formula & symmetry & case & method & remark & formation energy E$_{f}$ [eV] \\
\hline
In3Al2P3As2 & Cm & neutral P-on-In antisite (site 2 of 3), 30-atom cell, from the pure elements & DFT-LDA & doubtful: it includes the strain energy of another functional's geometry & 2.35 \\
SnGeSi & P3m1 & neutral Si vacancy (next to 3 Ge and 1 Sn), 24-atom cell, from the pure elements & PW91 & doubtful: it includes the strain energy of another functional's geometry & 1.49 \\
monoclinic InAl$_{6}$P$_{7}$ & Cm & neutral antisite indium on the aluminum sublattice (site 4 of 6), 42-atom cell, from the pure elements & MACE-MPA-0 (machine-learned potential) & - & 0.92 \\
tetragonal SiC & I-4m2 & neutral carbon monovacancy, under -1.2% of biaxial strain in the (001) plane, 32-atom cell, Si-rich & MACE-MPA-0 (machine-learned potential) & - & 2.55 \\
W2MoSi6 & C222 & neutral W vacancy, 36-atom cell, from the pure elements & DFT (PBEsol) & - & 2.45 \\
tetragonal TiIrO$_{4}$ & P-42$_{1}$m & neutral titanium monovacancy, 24-atom cell, from the pure elements & r2SCAN meta-GGA & doubtful & 11.34 \\
monoclinic InGaAl₂N₄ & Pm & neutral In-site vacancy, 32-atom cell, chemical potentials of the pure elements & DFT (PBEsol) & - & 5.85 \\
tetragonal AuGaGeSe$_{4}$ & I-4 & neutral antisite germanium on the selenium sublattice, 35-atom cell, from the pure elements & PET-OMat-S (machine-learned potential) & - & 1.55 \\
alpha-Ga2O3 & R-3c & neutral Li interstitial, 40-atom cell, O-rich & DFT (PBEsol) & - & 0.71 \\
rhombohedral AgInSTe & R3m & neutral antisite silver on the sulfur sublattice, 28-atom cell, from the pure elements & PBE+D3 & doubtful: it includes the strain energy of another functional's geometry & 1.73 \\
rhombohedral LiBiO$_{3}$ & R-3 & neutral interstitial lithium, 40-atom cell, from the pure elements & AM05 & doubtful: it includes the strain energy of another functional's geometry & -2.48 \\
monoclinic WMoSi$_{4}$ & C2/m & neutral antisite tungsten on the molybdenum sublattice, 36-atom cell, from the pure elements & PET-OMat-S (machine-learned potential) & - & 0.47 \\
Mg5ZnO6 & P-6m2 & neutral O vacancy (site 1 of 4), 36-atom cell, from the pure elements & r2SCAN meta-GGA & - & 7.06 \\
orthorhombic ScPb$_{2}$NbO$_{6}$ & Amm2 & neutral lead monovacancy, 30-atom cell, from the pure elements & MACE-MPA-0+D3(BJ) (machine-learned potential) & - & 3.52 \\
hexagonal PbSi$_{2}$C$_{3}$ & P6$_{3}$mc & neutral antisite silicon on the lead sublattice, 36-atom cell, from the pure elements & DFT (PBEsol) & - & -4.66 \\
CuS2 & Pa-3 & neutral O interstitial, 24-atom cell, S-rich & SevenNet-l3i5 (machine-learned potential) & - & -0.34 \\
rhombohedral Si$_{9}$C & R3m & neutral silicon monovacancy (site 3 of 9), 40-atom cell, C-rich & r2SCAN meta-GGA & - & 3.40 \\
Mg8S7Se & P3m1 & neutral Mg vacancy (site 4 of 8), 48-atom cell, from the pure elements & PET-OMat-S (machine-learned potential) & - & 5.63 \\
BCT-ZnO & - & neutral interstitial copper, 32-atom cell, from the pure elements & r2SCAN meta-GGA & - & 2.69 \\
monoclinic Ge$_{2}$SiN$_{4}$ & P2$_{1}$/m & neutral antisite silicon on the germanium sublattice (site 2 of 2), 28-atom cell, from the pure elements & DFT (PBE) & - & -2.40 \\
CdHgAsI & R3m & neutral I-on-Hg antisite, 28-atom cell, from the pure elements & DFT (PBE) & - & -0.24 \\
rhombohedral Sb$_{2}$Se$_{3}$ & R-3m & neutral interstitial lithium, 35-atom cell, Se-rich & PBE+D3(BJ) & doubtful & -1.09 \\
antiperovskite Sc$_{3}$AlC & Pm-3m & neutral antisite carbon on the aluminum sublattice, 40-atom cell, from the pure elements & LAK & doubtful: it includes the strain energy of another functional's geometry & 3.71 \\
monoclinic In$_{2}$GaAl$_{2}$P$_{5}$ & Cm & neutral indium monovacancy (site 2 of 2), 30-atom cell, from the pure elements & PBEsol+D3(BJ) & doubtful: it includes the strain energy of another functional's geometry & 3.91 \\
Au & Fm-3m & neutral H interstitial, 27-atom cell, from the pure elements & SevenNet-0 (machine-learned potential) & - & 0.70 \\
monoclinic ScTaO$_{4}$ & C2/c & neutral tantalum monovacancy, 24-atom cell, from the pure elements & optB88-vdW & doubtful: it includes the strain energy of another functional's geometry & 16.99 \\
rhombohedral NaScNCl & R3m & neutral nitrogen monovacancy, 52-atom cell, from the pure elements & SevenNet-0 (machine-learned potential) & - & 3.73 \\
tetragonal Ba$_{2}$TiTaO$_{6}$ & P4/mmm & neutral oxygen monovacancy (next to 2 Ta), 30-atom cell, from the pure elements & DFT (PBEsol) & - & 6.75 \\
MgTi2O4 & I41/amd & neutral Ti vacancy, 28-atom cell, from the pure elements & PET-OMAD-S (machine-learned potential) & - & 1.82 \\
monoclinic Ge$_{5}$SiN$_{8}$ & Pm & neutral nitrogen monovacancy (site 3 of 8), 28-atom cell, from the pure elements & PBEsol+D3 & doubtful: it includes the strain energy of another functional's geometry & 2.72 \\
cubic AlGa$_{3}$As$_{4}$ & Pm-3m & neutral antisite arsenic on the aluminum sublattice, 32-atom cell, from the pure elements & AM05 & doubtful: it includes the strain energy of another functional's geometry & 0.61 \\
trigonal SnWS$_{2}$TeSe & P3m1 & neutral antisite tellurium on the tin sublattice, 24-atom cell, from the pure elements & r2SCAN meta-GGA & doubtful: it includes the strain energy of another functional's geometry & 1.29 \\